- β-Si3N4(0001) with 6.0 F and 6.0 NH per nm², recoil ejection of H from the surface, kick along the outward normal to the H atom, which has 1 H-N bond to the surface and lies 0.45 Å below the highest atom, 1.50 nm² cell at 0 K: r2SCAN molecular dynamics (remark: not checked against measurements; from the kinematics of one elastic head-on hit from behind, so not a sputtering threshold) minimum He projectile energy E_min for the threshold recoil 8.27 eV, minimum Ne projectile energy E_min for the threshold recoil 29.3 eV, minimum Ar projectile energy E_min for the threshold recoil 55.3 eV, minimum Kr projectile energy E_min for the threshold recoil 113 eV, minimum Xe projectile energy E_min for the threshold recoil 176 eV, minimum electron kinetic energy needed to reach the recoil threshold 2.44 keV
- (11-20) slab in vacuum with 10 cation layers cleaved from bulk wurtzite ZnO (space group P6_3mc), HF coverage of 1 per 29 Å² on each side: r2SCAN+rVV10 (remark: not checked against measurements; sensitive to the arrangement of H; the k-mesh can miss a band edge) VBM depth below the mean vacuum level of the two faces 7.16 eV, Eea averaged over the two sides 5.63 eV, calculated bandgap (counting any surface states) 1.5 eV